{"compound": "(010) Li3SbNi2O6 surface", "space_group": "C2/m", "system": "8.9 Å thick", "method": "DFT-HSE06", "largest local spin magnetic moment μ_spin [μ_B]": 1.722}
{"compound": "Al3GaIn4P8", "space_group": "Cm", "system": "neutral indium vacancy (VIn) (site 3 of 3), periodic cell with 32 atoms", "method": "DFT-r2SCAN", "largest local spin magnetic moment μ_spin [μ_B]": 0.076}
{"compound": "Co3MnSe4", "space_group": "P-43m", "method": "DFT-HSE06", "largest local spin magnetic moment μ_spin [μ_B]": 4.376}
{"compound": "MoBr4", "space_group": "C2/m", "method": "vdW-DF", "largest local spin magnetic moment μ_spin [μ_B]": 0.811}
{"compound": "CuPtF6", "space_group": "R-3", "system": "(10-10) surface, 7.2 Å film", "method": "DFT-HSE06", "largest local spin magnetic moment μ_spin [μ_B]": 1.087}
{"compound": "(11-20) AlFeCu2O4 surface", "space_group": "P-3m1", "system": "4.2 Å thick", "method": "DFT-PBEsol", "largest local spin magnetic moment μ_spin [μ_B]": 2.894}
{"compound": "MnCuNaSe2", "space_group": "Cm", "method": "DFT-PBEsol", "largest local spin magnetic moment μ_spin [μ_B]": 3.896}
{"compound": "(100) Pd2UGe2 surface", "space_group": "I4/mmm", "system": "4.1 Å thick", "method": "DFT-PBEsol", "remark": "not the ground state; doubtful: the result may have an error that comes from the set-up or the analysis", "largest local spin magnetic moment μ_spin [μ_B]": 2.279}